Calculated properties

According to r2SCAN+D3(BJ), a sheet of tolbachite (CuCl2) [C2/m] (3 layers) has a calculated band gap of 0.7 eV.
At the LDA level, the Pd$_2$AgSn (110) surface [Fm$\bar{3}$m] (t$_{film}$ = 6.8 Å) shows a mean density of states in a window of roughly ±0.2 eV centred on E$_F$ of 0.487 states/eV per atom.
According to AM05, the Ti$_3$CoSi$_2$ (100) surface [Pnnm] (t$_{film}$ = 12.6 Å) has a WF of 3.7 eV.
At the r2SCAN level, a film, in (100) orientation, of CePd2Si2 (approx. thickness 8 Å, Sr instead of the outermost Ce) shows a net magnetization of 0.1 μB/atom.
At the PBEsol level, ordered CuI$_{0.25}$Cl$_{0.75}$ [P$\bar{4}$3m] (remark: doubtful) shows a static dielectric constant ε$_0$ of 9.
According to SG4, K$_2$MoO$_2$S$_2$ [C2/c] has a calculated largest spacing between adjacent energy levels near the Fermi level of 2.237 eV and a calculated energy of the lowest unoccupied state relative to the highest occupied state of 2.237 eV.
According to HSEsol, La$_2$AgZn$_3$Ga$_4$ [P$\bar{4}$m2] has a mean density of states in a window of roughly ±0.4 eV centred on E$_F$ of 0.291 states/eV per atom.
According to PBEsol, KRbSn2SO2 [C2/m] has a hole conductivity effective mass (directional harmonic mean) of 0.106 m0.